Relaxed structures from a DFT study of interstitial Ar at the perfect screw dislocation in Si (Fd-3m)

They can include metastable forms and reference structures, such as a clean host or a free molecule. Learned potentials proposed many of the starting structures, and made any amorphous part.

The defect in the dipole's cell (ArSi576), relaxed in r2SCAN:
577
Lattice="20.3435 -18.8596 1.9249 19.8426 18.8596 -1.9245 0 0 15.3992" pbc="T T T"
Si 28.888 9.814 -0.965
Si 13.282 8.966 -0.684
Si 26.657 9.067 -0.732
Si 13.277 6.61 -0.62
Si 24.411 13.012 -0.581
Si 17.761 5.876 -0.456
Si 24.436 5.929 -0.531
Si 19.972 9.041 -0.492
Si 15.5 9.777 -0.548
Si 22.193 9.846 -0.537
Si 15.499 12.136 -0.517
Si 22.189 12.205 -0.486
Si 19.979 6.685 -0.448
Si 17.719 12.937 -0.443
Si 17.788 3.522 -0.314
Si 17.695 15.292 -0.314
Si 19.908 16.108 -0.294
Si 15.732 0.362 -0.021
Si 22.307 0.418 -0.019
Si 39.054 0.388 0.01
Si 19.85 18.46 -0.049
Si 13.567 -0.453 0.052
Si 5.599 0.444 0.08
Si 24.649 -3.495 0.41
Si 13.502 -2.812 0.362
Si 5.485 2.788 0.358
Si 34.511 3.469 0.366
Si 32.286 2.645 0.467
Si 11.317 -3.702 0.643
Si 26.877 -2.697 0.552
Si 7.716 3.512 0.609
Si 11.305 -6.022 0.715
Si 7.709 5.887 0.707
Si 30.015 6.65 0.824
Si 29.141 -9.025 0.929
Si 29.138 -6.657 0.856
Si 30.016 9.015 0.907
Si 9.053 -6.687 1.038
Si 9.923 9.02 0.977
Si 27.785 5.913 1.142
Si 9.923 6.655 1.055
Si 31.345 -5.865 1.189
Si 27.777 3.557 1.187
Si 12.158 9.768 1.192
Si 25.541 9.857 1.229
Si 31.321 -3.475 1.302
Si 14.409 5.841 1.348
Si 25.542 12.22 1.294
Si 6.764 -2.663 1.375
Si 12.202 2.678 1.353
Si 16.63 6.646 1.442
Si 23.319 6.709 1.404
Si 16.624 9.003 1.391
Si 23.316 9.066 1.37
Si 18.845 9.808 1.432
Si 14.374 12.921 1.394
Si 4.545 -3.485 1.495
Si 33.565 -2.79 1.531
Ar 29.708 -0.107 1.549
Si 25.567 2.793 1.531
Si 14.423 3.484 1.496
Si 21.099 5.906 1.484
Si 18.838 12.163 1.473
Si 21.056 12.97 1.461
Si 10.285 -0.55 1.604
Si 18.913 2.736 1.644
Si 21.124 3.55 1.62
Si 21.029 15.324 1.599
Si 33.415 -0.447 1.789
Si 23.431 -0.371 1.948
Si 2.197 0.42 1.902
Si 12.403 0.354 1.886
Si 18.978 0.386 1.918
Si 35.66 0.36 1.906
Si 25.632 0.456 1.901
Si 16.774 -0.433 1.962
Si 6.68 -0.338 2.025
Si 19.155 -16.12 2.174
Si 21.367 -15.303 2.198
Si 21.289 -3.531 2.222
Si 16.829 -2.786 2.191
Si 35.641 2.704 2.247
Si 21.345 -12.948 2.331
Si 19.09 -6.696 2.342
Si 14.617 -3.591 2.292
Si 23.507 -2.718 2.278
Si 4.36 3.577 2.284
Si 14.649 -13.026 2.449
Si 16.875 -12.22 2.365
Si 23.564 -12.144 2.409
Si 16.872 -9.86 2.419
Si 23.564 -9.786 2.445
Si 19.095 -9.054 2.381
Si 14.627 -5.947 2.419
Si 21.31 -5.888 2.357
Si 25.787 -6.619 2.529
Si 10.153 -2.774 2.51
Si 31.157 3.469 2.545
Si 12.409 -9.098 2.614
Si 25.784 -8.977 2.586
Si 12.412 -6.748 2.626
Si 28.034 -3.477 2.629
Si 28.024 -5.851 2.726
Si 8.812 2.869 2.656
Si 31.144 5.838 2.681
Si 8.712 0.563 2.931
Si 28.891 9.82 2.887
Si 7.933 -5.867 3.03
Si 11.057 5.85 3.047
Si 32.502 -6.737 3.105
Si 28.915 2.862 3.101
Si 26.664 6.697 3.113
Si 26.662 9.059 3.115
Si 7.946 -3.498 3.151
Si 11.059 3.484 3.185
Si 13.282 6.632 3.229
Si 13.278 8.992 3.162
Si 30.237 -2.766 3.311
Si 24.438 5.93 3.322
Si 15.502 9.782 3.298
Si 22.189 9.84 3.309
Si 15.498 12.139 3.326
Si 24.406 13.002 3.258
Si 34.701 -3.581 3.448
Si 17.753 5.87 3.39
Si 19.972 6.679 3.398
Si 19.968 9.035 3.354
Si 22.185 12.198 3.359
Si 17.717 12.942 3.403
Si 36.917 -2.781 3.549
Si 3.395 -2.716 3.476
Si 15.562 2.696 3.478
Si 17.777 3.513 3.53
Si 24.453 3.576 3.46
Si 17.697 15.298 3.532
Si 22.241 2.768 3.565
Si 19.908 16.11 3.556
Si 3.246 -0.375 3.813
Si 36.864 -0.427 3.771
Si 15.601 0.355 3.836
Si 22.303 0.417 3.834
Si 39.075 0.387 3.824
Si 19.842 18.461 3.813
Si 13.377 -0.46 3.934
Si 20.108 -0.402 3.858
Si 26.682 -0.343 3.932
Si 5.41 0.439 3.894
Si 32.458 0.356 3.885
Si 22.493 -16.09 4.097
Si 18.02 -15.346 4.128
Si 17.95 -3.569 4.131
Si 20.161 -2.753 4.114
Si 13.488 -2.805 4.21
Si 28.654 0.839 4.204
Si 5.473 2.797 4.208
Si 34.519 3.485 4.24
Si 18 -12.989 4.269
Si 24.685 -12.929 4.336
Si 20.221 -12.18 4.264
Si 20.216 -9.822 4.308
Si 15.752 -6.728 4.331
Si 22.433 -6.658 4.309
Si 17.97 -5.924 4.259
Si 24.633 -3.488 4.276
Si 13.532 -12.248 4.425
Si 15.753 -9.085 4.36
Si 22.439 -9.017 4.355
Si 24.656 -5.851 4.414
Si 26.856 -2.684 4.433
Si 32.299 2.68 4.383
Si 26.908 -12.148 4.51
Si 13.534 -9.893 4.493
Si 26.909 -9.794 4.526
Si 11.263 -5.904 4.55
Si 11.256 -3.529 4.457
Si 30.417 -0.613 4.486
Si 7.657 3.686 4.496
Si 7.668 6.004 4.572
Si 29.148 -6.687 4.709
Si 30.008 6.65 4.677
Si 29.139 -9.046 4.775
Si 9.93 9.022 4.831
Si 30.017 9.013 4.754
Si 9.048 -6.674 4.894
Si 9.921 6.664 4.901
Si 31.406 -6.039 5.032
Si 27.772 5.942 5.031
Si 31.422 -3.724 5.139
Si 27.781 3.58 5.114
Si 12.167 9.753 5.071
Si 25.532 9.864 5.068
Si 25.53 12.221 5.141
Si 6.772 -2.695 5.194
Si 12.211 2.648 5.229
Si 14.406 5.831 5.195
Si 16.624 9.001 5.237
Si 23.31 9.068 5.219
Si 4.55 -3.5 5.332
Si 14.43 3.469 5.348
Si 21.094 5.908 5.331
Si 16.627 6.642 5.29
Si 23.312 6.712 5.252
Si 18.845 9.808 5.278
Si 18.841 12.165 5.318
Si 14.39 12.907 5.253
Si 21.061 12.975 5.307
Si 33.601 -2.809 5.391
Si 25.562 2.788 5.396
Si 21.04 15.331 5.444
Si 8.69 0.533 5.452
Si 18.903 2.738 5.488
Si 21.114 3.553 5.466
Si 6.572 -0.371 5.729
Si 33.674 -0.447 5.691
Si 18.973 0.386 5.735
Si 16.781 -0.434 5.76
Si 23.36 -0.376 5.825
Si 2.203 0.419 5.794
Si 25.541 0.444 5.785
Si 35.84 0.362 5.764
Si 12.296 0.323 5.877
Si 19.159 -16.123 6.014
Si 21.372 -15.312 6.041
Si 16.823 -2.784 6.031
Si 14.613 -3.594 6.136
Si 21.274 -3.536 6.078
Si 23.484 -2.719 6.14
Si 35.677 2.702 6.096
Si 4.357 3.575 6.137
Si 21.349 -12.957 6.177
Si 16.878 -12.213 6.22
Si 19.093 -9.053 6.234
Si 19.085 -6.697 6.196
Si 21.303 -5.89 6.211
Si 14.657 -13.018 6.315
Si 23.568 -12.155 6.258
Si 16.872 -9.857 6.272
Si 23.561 -9.8 6.294
Si 14.629 -5.949 6.259
Si 12.404 -9.09 6.437
Si 25.788 -9.021 6.43
Si 12.406 -6.733 6.428
Si 25.782 -6.66 6.374
Si 8.82 2.754 6.363
Si 31.113 3.466 6.409
Si 28.013 -3.53 6.462
Si 10.162 -2.883 6.502
Si 31.125 5.839 6.54
Si 28.012 -5.891 6.571
Si 28.886 9.819 6.733
Si 10.264 -0.578 6.781
Si 7.915 -5.864 6.885
Si 30.456 -0.681 6.886
Si 11.041 5.843 6.892
Si 32.52 -6.762 7.006
Si 7.914 -3.498 7.028
Si 30.273 -2.981 7.015
Si 28.901 2.712 6.997
Si 11.028 3.476 7.009
Si 26.633 6.756 6.958
Si 13.288 8.953 7.018
Si 26.646 9.097 6.964
Si 13.28 6.601 7.08
Si 24.408 13.016 7.111
Si 17.757 5.879 7.24
Si 24.425 5.939 7.172
Si 19.974 6.687 7.248
Si 19.968 9.044 7.205
Si 15.505 9.768 7.151
Si 22.19 9.85 7.159
Si 15.509 12.125 7.182
Si 22.186 12.208 7.211
Si 34.726 -3.599 7.303
Si 3.413 -2.713 7.317
Si 15.575 2.707 7.336
Si 24.437 3.584 7.309
Si 17.725 12.932 7.256
Si 36.935 -2.787 7.408
Si 22.225 2.773 7.414
Si 17.784 3.524 7.382
Si 17.709 15.286 7.386
Si 19.918 16.106 7.405
Si 32.472 0.316 7.613
Si 19.864 18.458 7.648
Si 13.566 -0.452 7.747
Si 3.373 -0.371 7.671
Si 20.043 -0.401 7.716
Si 36.913 -0.436 7.661
Si 15.729 0.365 7.671
Si 22.233 0.423 7.693
Si 39.091 0.39 7.694
Si 26.651 -0.38 7.752
Si 5.598 0.443 7.777
Si 22.489 -16.088 7.954
Si 18.043 -15.337 7.976
Si 17.935 -3.566 7.98
Si 20.144 -2.753 7.965
Si 28.786 0.516 8.001
Si 18.012 -12.984 8.117
Si 20.229 -12.178 8.11
Si 17.959 -5.922 8.11
Si 24.631 -3.508 8.117
Si 13.501 -2.811 8.059
Si 5.485 2.787 8.056
Si 34.525 3.472 8.076
Si 24.687 -12.93 8.195
Si 20.219 -9.823 8.156
Si 15.746 -9.084 8.212
Si 22.44 -9.02 8.203
Si 15.74 -6.727 8.183
Si 22.432 -6.664 8.157
Si 32.305 2.648 8.194
Si 13.516 -12.236 8.277
Si 13.518 -9.87 8.341
Si 24.654 -5.866 8.255
Si 11.317 -3.701 8.341
Si 26.851 -2.703 8.269
Si 7.716 3.508 8.309
Si 26.903 -12.132 8.409
Si 26.906 -9.783 8.405
Si 11.304 -6.019 8.413
Si 7.709 5.882 8.408
Si 30.007 6.672 8.525
Si 29.143 -9.048 8.631
Si 29.15 -6.688 8.561
Si 30.016 9.031 8.607
Si 9.052 -6.682 8.736
Si 9.927 9.007 8.683
Si 27.758 5.996 8.842
Si 9.924 6.646 8.757
Si 31.389 -5.981 8.899
Si 27.754 3.668 8.888
Si 12.169 9.732 8.907
Si 25.529 9.885 8.924
Si 31.402 -3.637 8.995
Si 25.536 12.239 8.992
Si 6.762 -2.662 9.073
Si 12.202 2.679 9.055
Si 14.409 5.842 9.054
Si 16.63 6.645 9.144
Si 23.307 6.72 9.103
Si 16.625 9.001 9.095
Si 23.309 9.077 9.069
Si 18.845 9.807 9.134
Si 14.389 12.9 9.099
Si 4.542 -3.482 9.191
Si 33.608 -2.82 9.231
Si 25.566 2.793 9.23
Si 14.424 3.485 9.199
Si 21.09 5.913 9.183
Si 18.838 12.162 9.177
Si 21.056 12.97 9.163
Si 10.286 -0.547 9.302
Si 18.901 2.74 9.344
Si 21.11 3.558 9.32
Si 21.029 15.324 9.304
Si 33.594 -0.466 9.496
Si 23.34 -0.375 9.645
Si 2.206 0.419 9.602
Si 12.405 0.355 9.585
Si 18.949 0.39 9.622
Si 25.515 0.438 9.596
Si 35.784 0.36 9.597
Si 16.755 -0.432 9.664
Si 6.676 -0.337 9.725
Si 19.167 -16.119 9.869
Si 21.375 -15.302 9.896
Si 21.273 -3.537 9.921
Si 16.824 -2.784 9.892
Si 35.674 2.704 9.943
Si 21.349 -12.947 10.029
Si 19.085 -6.699 10.041
Si 14.614 -3.59 9.992
Si 23.483 -2.718 9.976
Si 4.362 3.577 9.983
Si 16.88 -12.218 10.066
Si 23.566 -12.145 10.108
Si 16.873 -9.86 10.119
Si 23.564 -9.788 10.144
Si 19.094 -9.055 10.081
Si 14.627 -5.944 10.119
Si 21.304 -5.891 10.057
Si 14.657 -13.025 10.152
Si 25.789 -6.627 10.225
Si 10.154 -2.771 10.209
Si 31.154 3.496 10.225
Si 12.409 -9.091 10.313
Si 25.784 -8.983 10.285
Si 12.412 -6.742 10.325
Si 28.039 -3.494 10.301
Si 28.026 -5.864 10.416
Si 8.811 2.868 10.357
Si 31.15 5.859 10.374
Si 28.817 0.563 10.494
Si 8.71 0.562 10.632
Si 28.888 9.836 10.585
Si 7.932 -5.86 10.728
Si 28.908 2.881 10.739
Si 32.526 -6.786 10.83
Si 7.945 -3.493 10.85
Si 11.057 5.848 10.752
Si 26.635 6.762 10.799
Si 26.648 9.106 10.814
Si 30.281 -2.843 10.876
Si 11.059 3.482 10.888
Si 13.284 6.628 10.942
Si 13.28 8.988 10.884
Si 24.428 5.941 11.017
Si 15.504 9.778 11.006
Si 22.188 9.844 11.013
Si 15.499 12.134 11.039
Si 24.406 13.004 10.964
Si 24.439 3.585 11.144
Si 17.752 5.871 11.094
Si 19.971 6.681 11.103
Si 19.967 9.037 11.058
Si 22.185 12.2 11.063
Si 17.717 12.941 11.111
Si 34.725 -3.605 11.15
Si 3.396 -2.718 11.179
Si 15.561 2.698 11.182
Si 17.776 3.515 11.235
Si 17.694 15.297 11.245
Si 36.934 -2.789 11.252
Si 22.23 2.774 11.26
Si 19.905 16.11 11.264
Si 3.243 -0.377 11.519
Si 36.913 -0.435 11.485
Si 26.802 -0.313 11.491
Si 15.6 0.357 11.544
Si 22.257 0.424 11.533
Si 32.592 0.374 11.477
Si 39.107 0.387 11.534
Si 19.838 18.46 11.535
Si 30.507 -0.605 11.609
Si 13.376 -0.458 11.638
Si 20.077 -0.402 11.561
Si 5.407 0.439 11.598
Si 22.496 -16.091 11.797
Si 18.043 -15.339 11.826
Si 17.947 -3.569 11.832
Si 20.156 -2.752 11.815
Si 13.489 -2.802 11.911
Si 5.472 2.797 11.91
Si 34.54 3.493 11.926
Si 18.011 -12.983 11.968
Si 24.687 -12.929 12.036
Si 20.23 -12.174 11.964
Si 20.221 -9.817 12.008
Si 15.753 -6.724 12.031
Si 22.439 -6.652 12.006
Si 17.97 -5.923 11.96
Si 24.644 -3.474 11.956
Si 32.325 2.685 12.035
Si 13.539 -12.237 12.121
Si 15.756 -9.08 12.06
Si 22.444 -9.011 12.054
Si 24.663 -5.84 12.105
Si 26.866 -2.652 12.087
Si 26.909 -12.149 12.21
Si 13.538 -9.884 12.192
Si 26.909 -9.794 12.226
Si 11.264 -5.898 12.249
Si 11.257 -3.524 12.157
Si 7.657 3.687 12.197
Si 7.668 6.007 12.274
Si 29.148 -6.688 12.404
Si 30.015 6.671 12.361
Si 30.019 9.029 12.449
Si 29.139 -9.045 12.474
Si 9.927 9.031 12.533
Si 9.048 -6.663 12.593
Si 9.92 6.671 12.602
Si 31.403 -6.034 12.723
Si 27.758 3.646 12.706
Si 27.77 5.98 12.67
Si 31.41 -3.716 12.793
Si 12.155 9.782 12.779
Si 25.531 9.866 12.783
Si 6.772 -2.694 12.896
Si 12.211 2.648 12.933
Si 14.408 5.828 12.903
Si 16.625 9 12.944
Si 23.31 9.069 12.922
Si 25.531 12.222 12.851
Si 4.55 -3.499 13.037
Si 21.095 5.908 13.035
Si 16.628 6.641 12.996
Si 23.313 6.712 12.954
Si 18.846 9.808 12.983
Si 18.842 12.165 13.024
Si 14.377 12.919 12.956
Si 21.062 12.975 13.012
Si 33.595 -2.818 13.068
Si 25.572 2.802 13.065
Si 14.431 3.467 13.054
Si 21.039 15.331 13.15
Si 8.69 0.533 13.153
Si 18.906 2.737 13.192
Si 21.116 3.553 13.169
Si 33.685 -0.456 13.346
Si 6.572 -0.37 13.431
Si 25.615 0.446 13.377
Si 16.785 -0.433 13.47
Si 23.4 -0.363 13.464
Si 2.2 0.418 13.506
Si 18.978 0.387 13.451
Si 35.846 0.361 13.456
Si 12.296 0.323 13.582
Si 19.169 -16.122 13.717
Si 21.379 -15.31 13.743
Si 16.826 -2.783 13.734
Si 14.615 -3.591 13.837
Si 21.29 -3.527 13.773
Si 23.503 -2.705 13.824
Si 35.678 2.702 13.791
Si 4.357 3.578 13.84
Si 21.354 -12.954 13.878
Si 16.887 -12.207 13.917
Si 19.099 -9.046 13.933
Si 19.092 -6.691 13.894
Si 21.312 -5.882 13.908
Si 14.666 -13.01 14.008
Si 23.572 -12.15 13.959
Si 16.878 -9.85 13.971
Si 23.565 -9.794 13.993
Si 14.631 -5.945 13.96
Si 30.431 -0.594 14.008
Si 12.407 -9.081 14.134
Si 25.791 -9.011 14.127
Si 12.408 -6.726 14.127
Si 25.786 -6.649 14.066
Si 28.007 -3.503 14.113
Si 8.82 2.756 14.063
Si 31.139 3.486 14.063
Si 10.162 -2.883 14.203
Si 31.134 5.854 14.221
Si 28.012 -5.867 14.256
Si 28.47 0.576 14.291
Si 10.263 -0.578 14.484
Si 7.916 -5.863 14.588
Si 30.241 -2.85 14.605
Si 28.886 2.839 14.56
Si 11.04 5.847 14.591
Si 32.496 -6.719 14.72
Si 7.915 -3.498 14.73
Si 11.027 3.479 14.709
Si 26.655 6.714 14.657
Si 34.696 -3.585 15.005
Si 3.413 -2.715 15.022
Si 15.579 2.703 15.038
Si 24.451 3.574 14.994
Si 36.91 -2.781 15.113
Si 22.24 2.768 15.111
Si 32.381 0.329 15.179
Si 3.375 -0.372 15.378
Si 20.095 -0.399 15.415
Si 26.673 -0.38 15.392
Si 36.86 -0.431 15.386
Si 22.489 -16.088 15.659
Si 18.043 -15.336 15.675
Si 17.947 -3.562 15.68
Si 20.16 -2.75 15.663
Si 18.013 -12.982 15.817
Si 20.231 -12.175 15.81
Si 17.966 -5.918 15.809
Si 24.689 -12.926 15.896
Si 20.223 -9.82 15.856
Si 15.751 -9.079 15.91
Si 22.444 -9.014 15.902
Si 15.746 -6.722 15.882
Si 22.439 -6.657 15.855
Si 13.524 -12.226 15.969
Si 13.522 -9.863 16.038
Si 24.663 -5.855 15.951
Si 26.903 -12.124 16.109
Si 26.906 -9.772 16.104
